First-principles data

Calculations on a free-standing rhombohedral (R3) HfO₂(111) slab with 5 cation layers (indexed on a 5.1 × 5.1 × 5.1 Å cell, with 1 × (OH⁻ added on the positive face and H⁺ added on the negative face) per 44 Å² cell, faces named by its polarization as cut) with one-shot HSE06 on r2SCAN+rVV10 orbitals and geometries (remark: not checked against measurements; the film left that phase as it relaxed, and what it became depends on the search) yield a slab energy in excess of the bulk crystal and free H₂O at 0 K, divided by the total area of both surfaces of 0.504 J/m2 and a ΔE vs. bulk m-phase (P21/c) and free H₂O at 0 K of 349.6 meV per cation. With one-shot HSE06 on r2SCAN+rVV10 orbitals and geometries, we obtain for a vacuum-separated ZrO₂ (011) slab containing 8 cation planes and constructed from the non-centrosymmetric orthorhombic structure (space group Pca2_1) (top and bottom surfaces each with 5 adsorbed H₂O per 38 Å² cell, polar direction c) (remark: not checked against measurements; includes the effect of the field from its faces' net charge) a slab energy in excess of the bulk crystal and free H₂O at 0 K, divided by the total area of both surfaces of -0.435 J/m2 and a ΔE vs. bulk m-phase (P21/c) and free H₂O at 0 K of -66.2 meV per cation. Calculations on a vacuum-separated Hf₀.₅Zr₀.₅O₂ (001) slab containing 4 cation planes and constructed from the non-centrosymmetric orthorhombic structure (space group Pca2_1) (polar c axis, alternating Hf and Zr planes, 2 H₂O adsorbed on each surface per 26 Å² cell, surfaces labeled by the as-cut polarization) with HSE06 on r2SCAN+rVV10 geometries (remark: not checked against measurements; the film left that phase as it relaxed, and what it became depends on the search) yield a slab energy in excess of the bulk crystal and free H₂O at 0 K, divided by the total area of both surfaces of -0.127 J/m2 and a ΔE vs. bulk m-phase (P21/c) and free H₂O at 0 K of 14.9 meV per cation.